When the H(i)–Ba(Hf) complex in baddeleyite-type HfO2 (charge 0, spin 1/2, about C1 symmetry, nucleus: Hf with 7 O at 1.98 to 2.35 Å, 2.28 Å from the atom with the most spin) is calculated with PBEsol on HSE06 geometries (remark: this charge is never the stable one), the atomic spin population (Voronoi partitioning) is -0.009 electrons.
We ran r2SCAN on HSE06 geometries on the carbon vacancy next to a vanadium-on-silicon substitution in 4H-SiC (P63mc, no. 186) (4H polytype, charge 0, spin 1/2, on the hexagonal site of C and the hexagonal site of Si, about Cs symmetry, nucleus: Si with 4 C at 1.87 to 1.90 Å, 3.13 Å from the atom with the most spin, mean of 4 alike) and found that its atomic spin population (Voronoi partitioning) is 0.006 electrons.
When the point defect Sn(P) in zinc-blende GaP (charge +1, spin 1, about C3v symmetry, nucleus: P with 4 Ga at 2.34 to 2.36 Å, 3.9 Å from the atom with the most spin, mean of 3 alike) is calculated with DD-PBE0 on HSE06 geometries (remark: the ground state is unsure), the atomic spin population (Voronoi partitioning) is 0.019 electrons.
We ran r2SCAN on HSE06 geometries on Ag on Si's site in zinc-blende SiGe (F-43m) (an ordered alloy, charge +1, spin 1, about Cs symmetry, nucleus: Ge with 4 Si at 2.40 Å, 3.84 Å from the atom with the most spin, mean of 2 alike) and found that its atomic spin population (Voronoi partitioning) is 0.034 electrons.
We ran HSE06 on the Co(i)–Sn(Si) complex in c-Si (charge +1, spin 1, about C2v symmetry, nucleus: Si with 3 Si at 2.34 to 2.37 Å, 1 Co at 2.49 Å and 1 Sn at 2.57 Å, 2.49 Å from the atom with the most spin, mean of 2 alike) and found that its atomic spin population (Voronoi partitioning) is 0.033 electrons, its PAW-sphere s spin population of the atom is 0.002 electrons, its p-projected spin magnetization within the atom's PAW sphere is 0.019 electrons and its d-orbital spin population in the atom's PAW sphere is -0.003 electrons.
We ran r2SCAN on HSE06 geometries on the Sc(Zr)–N(O) complex in m-ZrO2 (charge -1, spin 1/2, on the O site with 4 Zr at a mean 2.21 Å, about C1 symmetry, nucleus: Zr with 6 O at 2.09 to 2.25 Å and 1 N at 2.21 Å, 2.21 Å from the atom with the most spin) (remark: this charge is never the stable one) and found that its atomic spin population (Voronoi partitioning) is -0.010 electrons.
When the P(Si)–La(Hf) complex in hafnon (HfSiO4) (charge +1, spin 1/2, about C2v symmetry, nucleus: Si with 4 O at 1.61 to 1.62 Å, 4.18 Å from the atom with the most spin, mean of 2 alike) is calculated with DD-PBE0 on HSE06 geometries, the atomic spin population (Voronoi partitioning) is -0.004 electrons.
We ran r2SCAN on HSE06 geometries on the point defect Co(Al) in 2H-AlN (charge -1, spin 3/2, about C3v symmetry, nucleus: Co with 4 N at 2.02 to 2.03 Å, part of the defect and with the most spin) and found that its atomic spin population (Voronoi partitioning) is 2.544 electrons.
When the H(i)–N(O) complex in hexagonal La2O3 (charge -1, spin 1/2, on the O site with 6 La at a mean 2.73 Å, about C3v symmetry, nucleus: La with 7 O at 2.33 to 2.75 Å, 5.87 Å from the atom with the most spin, mean of 3 alike) is calculated with DD-PBE0 on HSE06 geometries (remark: this charge is never the stable one), the atomic spin population (Voronoi partitioning) is 0.004 electrons.